First-principles data

Calculations on GaIrNb in #189 with r2SCAN yield an electrons per atom (filled shells, Ga 4p) of 2.3 and a band centre from the Fermi level (filled shells, Ga 4p) of -4.00 eV. Calculations on Ag2CoLa6 in #14 with r2SCAN yield a nearest neighbours (La–Co) of 2.66 Å and a nearest neighbours (La–Ag) of 3.13 Å. Calculations on Ge3SiTi2 in #20 with r2SCAN (remark: metallic, and in good metals electrons carry most of the heat) yield an electronic thermal conductivity by Wiedemann Franz at 300 K of 53 W/(m K), a bulk over shear modulus of 1.30, a longitudinal sound speed of 6.49 km/s, a transverse sound speed of 4.00 km/s, a mean sound speed of 4.41 km/s, a Debye temperature of 529 K and a minimum lattice thermal conductivity of 1.3 W/(m K). With r²SCAN+U, we obtain for Fe3Li4O16Sb2V3 in #1 a magnetisation of 0.36 T. With r²SCAN+rVV10, we obtain for C6H18MnN4Se3Sn in #2 an electron mass (at 6° from b) of 0.62 m_e, an electron mass (at 12° from a) of 5.5 m_e and an electron mass (at 2° from the normal to the ab plane) of 45 m_e. Calculations on cobalt(II) hexafluoroantimonate in #2 with r²SCAN+U+rVV10 yield a hole mass (along a) of 20 m_e. Calculations on Br6CsHPu in #1 with r²SCAN+rVV10 yield an electron mass (along c) of 9.2 m_e. With r²SCAN+U, we obtain for Cl2Ni7O18Te6 in #148 an electron density of states mass of 8.2 m_e, an effective density of conduction states at 300 K of 5.8e+20 per cm³, a distance to the next conduction band of its spin of 0.00 eV, a hole mass of 4.4 m_e, a hole density of states mass of 3.4 m_e and an effective density of valence states at 300 K of 1.6e+20 per cm³. Calculations on Ba5I4Zn in #87 with r²SCAN+rVV10 yield a states at Fermi level with spin-orbit coupling of 0.61 per eV per atom. With r2SCAN, we obtain for BaH3NaPd in #194 an elastic constant (C11) of 75.6 GPa, an elastic constant (C12) of 25.2 GPa, an elastic constant (C13) of 15.5 GPa, an elastic constant (C33) of 81.8 GPa and an elastic constant (C44) of 4.2 GPa. With r2SCAN, we obtain for Ca2Ga4Rh5 in #69 a field gradient Vzz (Ca) of -1.68 ×10²¹ V/m², a field gradient's asymmetry (Ca) of 0.74, a quadrupole coupling size (Ca) of 1.66 MHz, a highest NQR line (Ca) of 0.334 MHz, a field gradient Vzz (Ga) of -10.3 ×10²¹ V/m² and a field gradient's asymmetry (Ga) of 0.72. Calculations on 121Sb Mössbauer spectroscopy of B2Ru5SbZr2 in #127 with r2SCAN yield an isomer shift against InSb (Sb) of 3.67 mm/s, a quadrupole coupling (Sb) of -6.77 mm/s, a field gradient Vzz (Sb) of 15.4 ×10²¹ V/m² and a field gradient's asymmetry (Sb) of 0.00.